First-principles data

When ScBiO3 (space group Cc) (under biaxial strain of +1.5% in the (100) plane) is calculated with PET-OMat-S (machine-learned potential), the energy difference ΔE with respect to the unstrained lattice is 3.239 meV per atom and the average in-plane normal stress (+ tensile, − compressive) is 2.405 GPa.
We ran PET-OMat-S (machine-learned potential) on chalcopyrite ZnSiP2 (space group I-42d) (-3% uniaxial strain along [110]) and found that its energy difference ΔE with respect to the unstrained lattice is 8.352 meV per atom and its uniaxial stress (+ tensile, − compressive) is -4.640 GPa.
We ran DFT-PBEsol on tetragonal perovskite strontium hafnate (under biaxial strain of +1.5% in the (100) plane) and found that its energy difference ΔE with respect to the unstrained lattice is 6.307 meV per atom and its average in-plane normal stress (+ tensile, − compressive) is 4.865 GPa.
We ran SevenNet-0 (machine-learned potential) on Zr2GaSb3 (space group P-4m2) (+1.2% shear strain between [100] and [001]) and found that its energy difference ΔE with respect to the unstrained lattice is 0.029 meV per atom and its shear stress τ is 0.120 GPa.
We ran DFT-r2SCAN on SrMg2Bi2 (space group I4/mmm) (+2% (001) biaxial strain, out-of-plane dimension fixed) and found that its energy difference ΔE with respect to the unstrained lattice is 6.503 meV per atom and its average in-plane normal stress (+ tensile, − compressive) is 1.603 GPa.
When CuAuSn (space group I4/mmm) (under biaxial strain of +1.5% in the (001) plane) is calculated with DFT-HSE06 (remark: doubtful), the energy difference ΔE with respect to the unstrained lattice is 3.933 meV per atom.
We ran Vashishta (force field) on zinc-blende indium phosphide (space group F-43m) (under biaxial strain of +2% in the (110) plane) and found that its energy difference ΔE with respect to the unstrained lattice is 7.725 meV per atom and its average in-plane normal stress (+ tensile, − compressive) is 2.411 GPa.
We ran MS0 on CsRbAl2S4 (space group C2) (-3% uniaxial strain along [010], other dimensions held) and found that its energy difference ΔE with respect to the unstrained lattice is 2.531 meV per atom and its uniaxial stress (+ tensile, − compressive) is -0.823 GPa.
We ran PBEsol+D3(BJ) on Ga4B2As3Sb3 (space group P3m1) (+1.5% biaxial strain in the (0001) plane) and found that its energy difference ΔE with respect to the unstrained lattice is 3.871 meV per atom and its average in-plane normal stress (+ tensile, − compressive) is 1.978 GPa.
When BaCu2O2 (space group I4_1/amd) (applied [100]–[001] shear of +3%) is calculated with DFT (LDA), the energy difference ΔE with respect to the unstrained lattice is 0.725 meV per atom and the shear stress τ is 0.485 GPa.
When AlIn3N2PAs (space group P1) (under uniaxial strain of -2% in the [001] direction) is calculated with DFT-PBEsol, the energy difference ΔE with respect to the unstrained lattice is 2.610 meV per atom and the uniaxial stress (+ tensile, − compressive) is -2.168 GPa.
When Cu2CaGeTe4 (space group I-42m) (-2.4% (100) biaxial strain, out-of-plane dimension fixed) is calculated with DFT (LDA), the energy difference ΔE with respect to the unstrained lattice is 11.01 meV per atom and the average in-plane normal stress (+ tensile, − compressive) is -2.630 GPa.
We ran DFT-r2SCAN on ScGaAlN3 (space group I4mm) (+1.5% biaxial strain in the (110) plane) and found that its energy difference ΔE with respect to the unstrained lattice is 5.302 meV per atom and its average in-plane normal stress (+ tensile, − compressive) is 5.737 GPa.
When silicon carbide (space group I2_12_12_1) (under biaxial strain of +1% in the (001) plane) is calculated with DFT-r2SCAN, the energy difference ΔE with respect to the unstrained lattice is 2.169 meV per atom and the average in-plane normal stress (+ tensile, − compressive) is 3.244 GPa.
When In4BiSb3 (space group P-43m) (+2.4% [001] uniaxial strain, lateral dimensions fixed) is calculated with vdW-DF2, the energy difference ΔE with respect to the unstrained lattice is 2.593 meV per atom and the uniaxial stress (+ tensile, − compressive) is 0.881 GPa.
We ran PET-OMAD-S+D3(BJ) (machine-learned potential) on scheelite-type zirconium silicate (under biaxial strain of +2.4% in the (001) plane) and found that its energy difference ΔE with respect to the unstrained lattice is 16.41 meV per atom and its average in-plane normal stress (+ tensile, − compressive) is 11.04 GPa.